DFT results

indium(I) iodide (InI), (010) slab, about 12 Å thick, with thallium in place of the outermost indium; PBEsol; ionisation energy: 4.2 eV